First-principles data

Ba4PdO6 (R-3c)
functional: HSE06@PBE
theoretical direct gap E_g,dir: 2.826 eV

CoZnO2 (Cm, monoclinic), under biaxial strain of -2.25% in the (001) plane
functional: PET-OMat-S (machine-learned potential)
strain-induced change in total energy: 8.919 meV per atom
mean biaxial stress (tension positive): -5.156 GPa